Computed values

* an isolated pair of neutral Co atoms, lowest electronic state found: scalar-relativistic r2SCAN E_HOMO at R = 0.6 Å -4.86 eV, E_HOMO at R = 0.7 Å -4.38 eV, E_HOMO at R = 0.8 Å -4.48 eV, E_HOMO at R = 0.9 Å -4.48 eV, E_HOMO at R = 1 Å -4.52 eV, E_HOMO at R = 1.1 Å -3.99 eV
* Te-doped tetragonal ZrO₂ (P42/nmc) with 6.25% of the cation sites substituted, zero external stress, random alloy modelled by one Zr₃₀Te₂O₆₄ SQS: DFT-PBEsol (remark: the same calculation in r2SCAN+rVV10 missed its lab check) average clamped static dielectric constant 55.7, lowest principal static dielectric constant at constant strain 22.4, intermediate principal component of the static permittivity tensor (clamped) 68.8, largest principal static relative permittivity ε^S 75.8
* wurtzite AlN (P63mc), Mn on Al's site, charge -1, 5 unpaired electrons, no free-carrier scattering, 1e20 defects/cm³, averaged over directions: r2SCAN + T-matrix and Boltzmann transport (remark: this method missed its lab check on dopants that give free carriers; the defect's scattering is probably a little low; leaves out scattering by the defect's spin or reorientation) lattice thermal conductivity at 300 K with defect scattering from force-constant changes only 223 W/mK
* 2H-MoS2 (P63/mmc), Mn on Mo's site, with the pure elements as reservoirs: hybrid DFT (HSE06) (remark: a hybrid suits this metal reservoir poorly; not checked against measurements) formation energy with the Fermi level at midgap 2.59 eV, thermodynamically stable charge state at EF = E_VBM + Eg/2 -1 e, formation energy E_f of the defect with charge +1 for a Fermi level at the top of the valence band 2.51 eV, formation energy E_f of the defect with charge 0 for a Fermi level at the top of the valence band 2.64 eV, formation energy E_f of the defect with charge -1 for a Fermi level at the top of the valence band 3.32 eV, formation energy E_f of the defect with charge -2 for a Fermi level at the top of the valence band 4.67 eV
* InGaZnO₄ (IGZO) (P2/m), Se(O), ordered cations, at the O site with nearest neighbours 2 Ga + 2 Zn (d_avg = 2.03 Å), spin moment 0 μB in the +2 charge state and 1 μB in the +1 charge state: DD-r2SCAN (remark: one charge is never the lowest (negative U); one vibration describes it poorly; such barriers missed their lab check, and real ones can be far lower) classical hole capture barrier at charge +1 from the configuration coordinate diagram 0.01 eV
* monoclinic zirconia, V(Zr), charge -1, spin 1/2, about C1 symmetry, nucleus: O with 1 O at 1.31 Å and 1 Zr at 2.75 Å, part of the defect and with the most spin: r2SCAN on HSE06 geometries (remark: the state is in doubt) oxygen-17 quadrupole coupling constant (QCC) 17.5 MHz, Voronoi spin population of the atom 0.612 electrons
* hydroxylated m-HfO₂(001) slab with 7.6 bridge-bonded OH per nm² of surface, surface Hf atom (bonded to 6 O, and to O of the adsorbate; 1.0 Å below the adsorbate-free surface's top heavy atom) beside reacted acetylacetone (enol) (split into C5H7O2 (on Hf) and H (on O)), coverage 0.95 × 10¹⁴ cm⁻²: r2SCAN+rVV10 (remark: other products may be lower) smallest bonded Hf–O distance 2.05 Å, longest Hf–O bond 2.28 Å, length of the Hf-O bond to the adsorbed species 2.11 Å
* the gas-phase dissociation Zn(allyl)Me⁺ → ZnMe + allyl⁺: ωB97M-V//ωB97X-D3(BJ) (remark: not checked against measurements) 0 K dissociation energy 2.63 eV